First-principles data

- Pca2_1 ZrO2 (101) slab in vacuum (8 cation layers), polar axis c, 1×2 cell, with 3 × (F⁻ added on the positive face and O replaced by F on the negative face) per 74 Å² cell: LDA on r2SCAN+rVV10 geometries (remark: not checked against measurements) parent-crystal ΔE vs. bulk monoclinic (P21/c) 40.1 meV per cation, E_vac(P+ face) − E_vac(P− face) 1.08 eV
- free-standing (110) slab of cubic (Fm-3m) HfO2 with 8 cation layers, with 3 H2O taken up on each face per 36 Å² cell: r2SCAN on r2SCAN+rVV10 geometries (remark: not checked against measurements) parent-crystal ΔE vs. bulk monoclinic (P21/c) 233.2 meV per cation
- a free-standing (110) film of 6 cation layers cut from tetragonal (P42/nmc) Hf0.5Zr0.5O2, indexed on a 3.6 × 3.6 × 5.2 Å cell, Hf and Zr in alternate planes, with 2 × (O replaced by NH) on each face per 26 Å² cell: r2SCAN+rVV10 (remark: not checked against measurements) parent-crystal ΔE vs. bulk monoclinic (P21/c) 94.9 meV per cation